Task: estimate the r2SCAN+rVV10 result for P42/nmc tetragonal ZrO2, Cd on 6.25% of cation sites, compensating O vacancies on 3.12% of O sites (stress-free, one quasi-random Zr30Cd2O62 cell).
Answer: effective coordination number around Cd 6.4, average bond distance of Cd to its bonded neighbors 2.321 Å, effective coordination number around Zr 6.7, average bond distance of Zr to its bonded neighbors 2.152 Å, effective coordination number around O 3.4 and average bond distance of O to its bonded neighbors 2.158 Å

Q: What does rev-vdW-DF2//r2SCAN+rVV10 give for MeSH adsorbed on hydroxylated anatase TiO2(001), with 4.7 terminal OH per nm² (coverage 0.78 per nm², intact) (remark: not checked against measurements; the real surface's reconstruction is left out)?
A: The E_slab+ads − E_slab − E_ads,free is -0.49 eV.

Q: What does r2SCAN+rVV10//PBE0-D3(BJ) give for the gas-phase reaction Ti(C6H6)2 → Ti(C6H6) + C6H6 (remark: not checked against measurements; a ground state's spin is unsure)?
A: The heat of reaction, ΔH, at 298 K is 319.2 kJ mol⁻¹.

Task: estimate the transition-state theory on ωB97M-V//r2SCAN+rVV10 result for the reaction NH3(g) + CH3* → NH2* + CH4(g) (exchange with a surface group; the molecule's H atom bonds to the surface group's C atom, and the rest of the molecule stays on the surface) at a surface Ga atom on GaN(0001) under +1.5% lateral strain with an adlayer of hydrogen outside the reaction site (H on three top atoms in four, a neighbouring Ga bears H, 1.08 nm² cell) (remark: not checked against measurements).
Answer: log10 of the reaction rate per free site in s⁻¹ from the gas at 1 Torr and 700 °C 3.3, log10 of the reaction rate per free site in s⁻¹ from the gas at 1 Torr and 900 °C 3.2, log10 of the reaction rate per free site in s⁻¹ from the gas at 1 Torr and 1100 °C 3.1, log k (base 10, s⁻¹) referenced to the adsorbed state, T = 700 °C 5.0, log k (base 10, s⁻¹) referenced to the adsorbed state, T = 900 °C 6.4 and log k (base 10, s⁻¹) referenced to the adsorbed state, T = 1100 °C 7.4